Simulation summary

| Formula | Space group | Functional | Result |
|---|---|---|---|
| Br3CsPb | Amm2 | DFT (LDA) | formation energy -1.58 eV/atom |
| Os2Pu | P6_3/mmc | DFT (r2SCAN) | theoretical band gap 0.00 eV |